## GaP (gallium phosphide) (space group F-43m, no. 216), (111)-oriented surface, stepped cleavage, slab 18.9 Å thick, in-plane lattice vectors of 7.71 and 7.71 Å at 60° to each other
r²SCAN results
remark: may depend on the slab's thickness; may be a surface state
ionization potential, lower of its 2 distinct values: 4.52 eV
depth of the highest occupied level below the vacuum level, larger of 2 distinct values: 4.82 eV

## BeTe (beryllium telluride) (space group F-43m, no. 216), (110)-oriented surface, 20.0 Å thick slab, relaxed (1×1) surface cell, cleaved between planes 2.00 Å apart, both surfaces terminated by Be and Te
r²SCAN results
remark: may be a surface state
ionization energy from the highest occupied level: 5.47 eV

## GaN (gallium nitride) (space group P6₃mc, no. 186), (10-10) cleavage with P replacing N atoms at the fracture plane, wurtzite (B4), planar density of P: 1.51 at./nm² (1 per 4 planar primitive cells), electrically neutral cell, cut through the 1.84 Å interlayer gap, termination: Ga and N on both sides, P on the relaxed post-cleavage surface
r²SCAN results
remark: may be a surface state
ionisation potential of the surface with P (vacuum level minus highest occupied level): 5.53 eV

## HfS₂ (hafnium disulfide) (space group P-3m1, no. 164), (10-10)-oriented surface, 1T polytype, 15.7 Å slab, with a stepped cut in a cell of 3.63 × 11.75 Å
r2SCAN+rVV10 results
remark: may depend on the slab's thickness; may be a surface state
ionization energy from the highest occupied level: 7.05 eV